Crystal	Space group	Theory	Result
tetragonal Mn<sub>5</sub>W<sub>2</sub>VB<sub>2</sub>	No. 127	r2SCAN	ΔE<sub>f</sub> -0.16 eV atom⁻¹
rhombohedral AlZn<sub>2</sub>PdY<sub>4</sub>	No. 166	r2SCAN	ρ × λ (worst axis) 21.3 ×10⁻¹⁶ Ω m²